First-principles data

Within DFT-HSE06, rhombohedral Ti3Zn4Ge3O16 (space group R32, no. 155) is found to have a calculated band-gap energy of 4.75 eV.

The (21-31) surface of Ta6CN2 (space group P-31m) was studied in DFT-r2SCAN, where its E_surf equals 3.00 J/m2.

rhombohedral Lu4Ba3O9 (space group R32, no. 155) was studied in DFT-r2SCAN, where its G equals 58 GPa and its Young's modulus (Y) equals 150 GPa.

trigonal Rh2Pt4Pd9Cs2Te30 (space group P-31m, no. 162) was studied in DFT-r2SCAN, where its ρ_calc equals 7.84 g/cm3, its energy above the convex hull of competing phases equals 26 meV/atom, its energy of cohesion equals 3.41 eV per atom and its total density of states (TDOS) at E_F equals 0.34 per eV per atom.